Simulation summary

| formula | symmetry | theory | ⟨ε<sub>2</sub>^inter⟩ (800–2500 nm) |
|---|---|---|---|
| C1 Dy1 Ru2 Si1 | Cmcm | DFT-r2SCAN | 30 |
| Pt1 Rh2 Ru1 | R-3m | DFT-r2SCAN | 101 |
| Pt1 S1 Sc2 | Cmcm | DFT-r2SCAN | 20 |
| Ag5 Bi1 S5 | C2/m | DFT-r2SCAN | 11 |
| Au1 Pt5 Sc2 | Pbam | DFT-r2SCAN | 18 |
| Hf8 O1 Rh2 | C2/m | DFT-r2SCAN | 42 |
| Ba1 Ge1 Sn1 Sr1 | Amm2 | DFT-r2SCAN | 8.1 |
| MgAg2Au3 | Cmmm | DFT-r2SCAN | 25 |
| Al5 Fe2 Ti1 | I4/mmm | DFT-r2SCAN | 35 |
| Pt1 Ru1 Si2 Y1 | I-4m2 | DFT-r2SCAN | 26 |
| Ti4CrMn5 | P4/mmm | DFT-r2SCAN | 31 |
| Hf1 P4 Sc2 Zr1 | P2/m | DFT-r2SCAN | 7.1 |
| YPd5Ag2 | I4/mmm | DFT-r2SCAN | 35 |
| Mg3 Si2 | P4<sub>3</sub>2<sub>1</sub>2 | DFT-r2SCAN | 48 |
| Bi1 C2 Sb1 Sc4 | P-6m2 | DFT-r2SCAN | 27 |
| Ag3 Pd3 Te8 | R-3m | r2SCAN+rVV10 | 32 |
| Cu1 La2 Pd4 Sb3 | P-4m2 | DFT-r2SCAN | 30 |
| C3 Ga2 Ta5 | R-3m | DFT-r2SCAN | 31 |
| CePtSi2 | Cmcm | DFT-r2SCAN | 36 |
| Ca1 Ga5 | I4/mmm | DFT-r2SCAN | 28 |
| Ba3 Bi2 Sb4 | C2/m | r2SCAN+rVV10 | 28 |
| CrB-type ScSi | Cmcm | DFT-r2SCAN | 19 |
| Ti2NbRh3 | P4/mmm | DFT-r2SCAN | 49 |
| Ag2 Au10 Ca1 | Fmmm | DFT-r2SCAN | 45 |